When monoclinic HfVO4 [C2/m, no. 12] (+2.4% biaxial strain in (001), no Poisson relaxation) is calculated with DFT-HSE06, the mean NN distance is 1.902 Å, the shortest bond length from V to its first coordination sphere is 1.662 Å and the longest V–neighbour distance in the first coordination sphere is 1.662 Å.

We ran DFT-HSE06 on monoclinic Mg3Nb2Se8 [C2/m, no. 12] and found that its density is 4.457 g/cm³, its mean NN distance is 2.466 Å, its cell parameter a is 13.25 Å, its unit-cell edge length b is 7.898 Å, its cell parameter along the c axis is 6.740 Å and its conventional unit cell angle β is 109.8 °.

We ran BEEF-vdW on tetragonal RbKSc2Sb2O [I4mm, no. 107] and found that its average DOS within approximately ±0.2 eV of the Fermi level is 0.059 states/eV per atom.

We ran SCAN on monoclinic zirconium germanate [P2_1/c, no. 14] (remark: doubtful: it includes the strain energy of another functional's geometry) and found that its ΔEf is -2.7 eV/atom.

When triclinic C4H5N3O2 [P1, no. 1] (+2% axial strain along [010] at fixed cross-section) is calculated with r2SCAN+D3(BJ), the computed band gap is 2.4 eV.

When MgGa2SiAs4 [C2] is calculated with PET-OMAD-S (machine-learned potential), the volume per atom is 23 Å³ per atom.

We ran optPBE-vdW on orthorhombic KCO2H [Cmcm, no. 63] ((100) in-plane biaxial strain of +1%) and found that its volume per atom is 14 Å³ per atom.

We ran HSE06+D3(BJ) on triclinic C12H4F4Cl2O2 [P-1, no. 2] and found that its computed band gap is 2.3 eV.

We ran DFT-HSE06 on Zr4In2AlGa [Cmmm] (+2% biaxial strain in the (001) plane) and found that its computed band gap is 0.0 eV.

We ran DFT-PBEsol on tetragonal Y2Pd2O5 [P4_2/m, no. 84] (remark: without LO-TO splitting) and found that its highest phonon wavenumber at q = 0 (without LO–TO splitting) is 609 cm-1.

We ran DFT-PBEsol on monoclinic La3Sc3P2As3Sb [Cm, no. 8] and found that its ΔEf is -1.3 eV/atom.

When trigonal Ta2TiSi3C6 [P3m1, no. 156] is calculated with DFT-HSE06, the computed band gap is 0.0 eV.

We ran vdW-DF3-opt1 on YPtP [P-6m2] and found that its volume per atom is 19 Å³ per atom.

We ran DFT-r2SCAN on orthorhombic Ca4Zr4O11 [Amm2, no. 38] and found that its ΔEf is -3.4 eV/atom.

We ran rev-vdW-DF2 on trigonal Hf2SnS5Te [P3m1, no. 156] ((0001) in-plane biaxial strain of +1.5%) and found that its volume per atom is 24 Å³ per atom.

When rhombohedral Fe5CoNi [R3m, no. 160] is calculated with MEAM (force field), the volume per atom is 12 Å³ per atom.